First-principles data

Crystal; Case; Theory; Remark; ⁶⁷Zn quadrupole coupling C_Q (eQV_zz/h) [MHz]
In-Zn-O in the amorphous phase (In:Zn at. ratio 1:5); "Zn atom (bonded to 4 O; 3.45 Å from the defect) at interstitial H (charge +1; as a hydroxyl; nearest metals Zn at 2.5 Å, Zn at 2.5 Å, Zn at 2.6 Å, Zn at 2.7 Å and Zn at 2.8 Å)"; HSE06 on r2SCAN geometries; "such values missed their lab check; a learned potential made the glass; includes a lasting rearrangement of the glass"; -13.8